Computed values

DFT (r2SCAN) run on InPt6Y [P4/mmm] finished: wavelength of the dip in reflectivity = 740 nm, reflectivity at the bottom of the spectral dip = 53 %
r2SCAN+rVV10 shifted to the HSE06 gap run on ordered Cs0.25K0.75H [I4/mmm] finished: RI at 589 nm (polarization ⊥ c) = 1.68, index of refraction along c at a wavelength of 589 nm = 1.67